First-principles data

Calculations on the V-Mo compound V₇Mo (P4/mmm) with PET-OMAD-S (machine-learned potential) yield a B0 of 173 GPa.
With DFT-PBEsol, we obtain for MnGe₄Se₅ (I4) (remark: not the ground state) a B0 of 56 GPa.
With MACE-MPA-0 (machine-learned potential), we obtain for the Sc-Hf-Co compound Sc₃HfCo₄ (Pmmm) a B0 of 126 GPa.
With DFT-r2SCAN, we obtain for In₄Ga₂Sb₃As₃ (P-4m2) a B0 of 53 GPa.
With r2SCAN+D3(BJ), we obtain for C₆H₈F₄Hg₂N₂ (P-1) a B0 of 28 GPa.
Calculations on the Ti-Nb-Ga compound TiNb₂Ga₃ (Cmmm) (using the TiV₂Ga₃ cell parameters) with MACE-MPA-0 (machine-learned potential) yield a B0 of 241 GPa.
Calculations on HfZrGe₂As₂ (P4mm) with PET-OMAD-S (machine-learned potential) yield a B0 of 115 GPa.
With MACE-MPA-0 (machine-learned potential), we obtain for Ca₂Au₂AsSb (P3m1) a B0 of 50 GPa.
Calculations on Ga6BAs7 (R3m) with MACE-MPA-0 (machine-learned potential) yield a B0 of 70 GPa.
With PET-OMat-S (machine-learned potential), we obtain for the Pt-Ni-Cu compound Pt₂NiCu₃ (C2/m) a B0 of 181 GPa.
With MACE-MPA-0 (machine-learned potential), we obtain for niobium tungsten chromium nitride (Nb₄WCr₃N₄) (Amm2) a B0 of 295 GPa.
Calculations on MoZr5N5 (C2/m) with PET-OMAD-S (machine-learned potential) yield a B0 of 215 GPa.
Calculations on Pd2AuNiSn4 (P-3m1) with DFT-PBEsol yield a B0 of 116 GPa.
With DFT-PBEsol, we obtain for the La-Rh-In-Pb compound La₂RhIn₄Pb₂ (I4/mmm) a B0 of 67 GPa.
With DFT-r2SCAN, we obtain for chromium tantalum niobium carbide (CrTa₄NbC₆) (P2/m) a B0 of 307 GPa.
With DFT-PBEsol, we obtain for the La-Rh-Ga-Al compound La₂Rh₄GaAl₃ (P-4m2) a B0 of 123 GPa.
With rVV10, we obtain for Pb₂CdZnO₂S₂ (P3m1) a B0 of 64 GPa.
With HISS, we obtain for the Rh-Pd-In compound RhPdIn₂ (P4/mmm) (input structure: variant 1 in space group P4/mmm) a B0 of 158 GPa.
With PET-OMat-S (machine-learned potential), we obtain for iron nickel arsenide (FeNi₅As) (P4/mmm) a B0 of 171 GPa.
Calculations on titanium cobalt nickel silicide (Ti₂CoNiSi₂) (R3m) with DFT-r2SCAN yield a B0 of 154 GPa.
With DFT-PBEsol, we obtain for BiCuO2 (R-3m) a B0 of 107 GPa.
With PET-OMAD-S (machine-learned potential), we obtain for Ta₃WCN₂ (Imm2) a B0 of 312 GPa.
With DFT-PBEsol, we obtain for platinum cobalt germanide (Pt₃CoGe₄) (Pm) a B0 of 172 GPa.
Calculations on the Ta-Mo-Os compound Ta₂MoOs (Fm-3m) (using the Ta₂MoFe cell parameters) with DFT-PBEsol yield a B0 of 366 GPa.